Y2Au4Ga3Ge [P-4m2] by r2SCAN → V/N 19.7 Å³/atom
BaHgBr6 [P2/m] by r2SCAN+rVV10 shifted to the HSE06 gap → calculated onset energy in excess of the band gap Eg 0.27 eV, absorption threshold for vertical transitions at α = 10 μm⁻¹ 2.74 eV, α_direct at λ = 589 nm 0.00 per μm, maximum theoretical PV efficiency for a 0.5-micrometer-thick absorber (direct absorption only) 7.2 %
Na4PbS4 [P-421c] by r2SCAN with spin–orbit coupling → valence-band spin-splitting energy 0.00 meV, SOC-induced conduction-band spin splitting 0.00 meV
CuSbAsO6 [C2/c] by r2SCAN+U → V/N 10.8 Å³/atom